We ran r²SCAN on As1 La2 O2 P1 Pd2 (No. 99) (600 K) and found that its median phonon group velocity (heat-carrying modes, κ_max direction) is 1.8 km/s and its κ-weighted median phonon lifetime for transport along the most conductive direction is 2.2 ps.

When brannerite-type MnV2O6 (300 K) is calculated with r2SCAN+U, the median velocity of phonons carrying heat along the worst-conducting direction is 1.8 km/s and the median phonon lifetime (heat-carrying modes, minimum-κ direction) is 1.5 ps.

When As2 Cu1 La2 Mn1 O2 (No. 115) (600 K) is calculated with r²SCAN, the median phonon group velocity (heat-carrying modes, κ_max direction) is 1.8 km/s and the κ-weighted median phonon lifetime for transport along the most conductive direction is 4.3 ps.

When C3 Cu2 S3 (No. 2) (300 K) is calculated with r²SCAN, the median velocity of phonons carrying heat along the worst-conducting direction is 1.9 km/s and the median phonon lifetime (heat-carrying modes, minimum-κ direction) is 4.6 ps.

When Ga1 Sc1 Se5 Sr2 (No. 36) (600 K) is calculated with r2SCAN+rVV10, the median phonon group velocity (heat-carrying modes, κ_max direction) is 1.4 km/s and the κ-weighted median phonon lifetime for transport along the most conductive direction is 3.2 ps.

When Ni5 O8 (No. 166) (600 K) is calculated with r2SCAN+U, the median velocity of phonons carrying heat along the worst-conducting direction is 2.5 km/s and the median phonon lifetime (heat-carrying modes, minimum-κ direction) is 15 ps.

When Ca2 O8 Pt3 (No. 166) (600 K) is calculated with r²SCAN, the median velocity of phonons carrying heat along the worst-conducting direction is 2.0 km/s and the median phonon lifetime (heat-carrying modes, minimum-κ direction) is 26 ps.

When Cu2 Hg1 In2 S5 (No. 8) (300 K) is calculated with r²SCAN, the median phonon group velocity (heat-carrying modes, κ_max direction) is 1.3 km/s and the κ-weighted median phonon lifetime for transport along the most conductive direction is 6.4 ps.

When Au1 Cr1 S4 (No. 10) (300 K) is calculated with r²SCAN, the median velocity of phonons carrying heat along the worst-conducting direction is 1.5 km/s and the median phonon lifetime (heat-carrying modes, minimum-κ direction) is 29 ps.

We ran r²SCAN on Co1 F1 S1 (No. 10) (300 K) and found that its median phonon group velocity (heat-carrying modes, κ_max direction) is 2.6 km/s and its κ-weighted median phonon lifetime for transport along the most conductive direction is 4.6 ps.

When Cd1 Se1 (No. 176) (300 K) is calculated with r2SCAN+rVV10, the median velocity of phonons carrying heat along the worst-conducting direction is 0.92 km/s and the median phonon lifetime (heat-carrying modes, minimum-κ direction) is 28 ps.

When Ba1 In2 S2 Te2 (No. 66) (600 K) is calculated with r2SCAN+rVV10, the median phonon group velocity (heat-carrying modes, κ_max direction) is 1.4 km/s and the κ-weighted median phonon lifetime for transport along the most conductive direction is 5.2 ps.